When tetragonal KS8Ti4 (space group I4/m, tetragonal) is calculated with r²SCAN+rVV10, the Drude plasma energy (maximum over directions) is 2.74 eV and the plasma frequency ratio (largest/intermediate) is 3.1.
When Lu7Ni2Te2 (space group Imm2) is calculated with r²SCAN+rVV10, the Drude plasma energy (maximum over directions) is 3.51 eV and the plasma frequency ratio (largest/intermediate) is 3.1.
When orthorhombic B2La3N4 (space group Immm, orthorhombic) is calculated with r²SCAN+rVV10, the Drude plasma energy (maximum over directions) is 2.95 eV and the plasma frequency ratio (largest/intermediate) is 1.2.
When monoclinic P2V (space group C2/m, monoclinic) is calculated with r²SCAN+rVV10, the Drude plasma energy (maximum over directions) is 1.57 eV and the plasma frequency ratio (largest/intermediate) is 1.7.